At the GW (G0W0 from HSE06) level, Ba<sub>2</sub>Si (barium silicide) in Pnma, orthorhombic shows a calculated least direct gap of 0.42 eV, a quasiparticle weight at valence top of 0.71, a quasiparticle weight at conduction bottom of 0.72, a calculated band gap with spin-orbit coupling of 0.42 eV and a calculated least direct gap with spin-orbit coupling of 0.42 eV. At the hybrid DFT (HSE06) level, SrCu<sub>2</sub>F<sub>8</sub> (strontium copper fluoride) in C2/m, monoclinic shows a calculated least direct gap of 3.67 eV and a calculated band gap with spin-orbit coupling of 3.46 eV. According to hybrid DFT (HSE06), CuSbTe in Pnma, orthorhombic has a calculated least direct gap of 0.53 eV, a calculated band gap with spin-orbit coupling of 0.08 eV and a calculated least direct gap with spin-orbit coupling of 0.26 eV. At the hybrid DFT (HSE06) level, Sb<sub>5</sub>O<sub>7</sub>I in P-62c, hexagonal shows a calculated least direct gap of 3.56 eV, a calculated band gap with spin-orbit coupling of 3.30 eV and a calculated least direct gap with spin-orbit coupling of 3.37 eV. As measured, Sb5O7I (2MC, P21/c) has an optical gap of 3.3 eV (single crystal, 298 K, optical absorption edge). According to hybrid DFT (HSE06), RbZrS<sub>2</sub>F in P2<sub>1</sub>/m, monoclinic has a calculated least direct gap of 2.63 eV and a calculated band gap with spin-orbit coupling of 2.61 eV. At the hybrid DFT (HSE06) level, NaGa2UBr8 in P2/m shows a calculated least direct gap of 0.24 eV. According to hybrid DFT (HSE06), Te3SeO8 in P-1 has a calculated least direct gap of 4.00 eV, a calculated band gap with spin-orbit coupling of 3.88 eV and a calculated least direct gap with spin-orbit coupling of 3.92 eV. At the hybrid DFT (HSE06) level, C<sub>8</sub>H<sub>20</sub>Cl<sub>2</sub>CoN<sub>4</sub>O<sub>4</sub> in P-1, triclinic shows a calculated least direct gap of 4.40 eV. According to hybrid DFT (HSE06), Cs<sub>2</sub>MgSn intermetallic in Cmcm, orthorhombic has a calculated least direct gap of 0.69 eV, a calculated band gap with spin-orbit coupling of 0.70 eV and a calculated least direct gap with spin-orbit coupling of 0.70 eV. According to hybrid DFT (HSE06), Tm<sub>2</sub>O<sub>2</sub>(CN<sub>2</sub>) in P-3m1, trigonal (remark: 4f levels left out) has a calculated least direct gap of 5.27 eV. According to r²SCAN+rVV10, Rb<sub>2</sub>CoTe<sub>2</sub> (rubidium cobalt telluride) in Ibam, orthorhombic has a calculated least direct gap of 1.47 eV and a calculated band gap with spin-orbit coupling of 1.45 eV. According to hybrid DFT (HSE06), CaBi2O4 in R-3m has a calculated least direct gap of 3.48 eV, a calculated band gap with spin-orbit coupling of 3.12 eV and a calculated least direct gap with spin-orbit coupling of 3.51 eV. According to hybrid DFT (HSE06), NaAlSe<sub>2</sub> (sodium aluminum selenide) in I4/mcm, tetragonal has a calculated least direct gap of 3.51 eV and a calculated band gap with spin-orbit coupling of 3.20 eV. At the hybrid DFT (HSE06) level, CsPaBr6 in R-3m shows a calculated least direct gap of 3.35 eV, a calculated band gap with spin-orbit coupling of 3.10 eV and a calculated least direct gap with spin-orbit coupling of 3.10 eV. At the r²SCAN+rVV10 level, K2LaCeS4 in P2/m, monoclinic shows a calculated least direct gap of 0.86 eV. At the hybrid DFT (HSE06) level, Bi2O2(SO3) in P1 shows a calculated least direct gap of 3.82 eV, a calculated band gap with spin-orbit coupling of 2.57 eV and a calculated least direct gap with spin-orbit coupling of 3.30 eV. At the r²SCAN+U level, Na2NpO4 in Pbam shows a calculated least direct gap of 2.06 eV and a calculated band gap with spin-orbit coupling of 1.69 eV. According to hybrid DFT (HSE06), Co<sub>2</sub>(SO<sub>4</sub>)<sub>3</sub> in R-3c, rhombohedral has a calculated least direct gap of 2.16 eV. According to hybrid DFT (HSE06), EuCuScSeS2 in Cmcm has a calculated least direct gap of 1.28 eV. According to hybrid DFT (HSE06), RbCoMnCl<sub>6</sub> (rubidium cobalt manganese chloride) in P1, triclinic has a calculated least direct gap of 1.81 eV. At the r²SCAN+rVV10 level, KNa<sub>2</sub>AgCl<sub>4</sub> (potassium sodium silver chloride) in Cmcm, orthorhombic shows a calculated least direct gap of 3.69 eV. At the hybrid DFT (HSE06) level, Li<sub>3</sub>EuMnN<sub>3</sub> (lithium europium manganese nitride) in R-3, rhombohedral shows a calculated least direct gap of 1.15 eV. At the r²SCAN+rVV10 level, CsRb<sub>2</sub>ScCl<sub>6</sub> (cesium rubidium scandium chloride) in P2<sub>1</sub>/c, monoclinic shows a calculated least direct gap of 4.59 eV. According to hybrid DFT (HSE06), Ba3SiO5 in I4/mcm has a calculated least direct gap of 5.04 eV and a calculated band gap with spin-orbit coupling of 4.98 eV.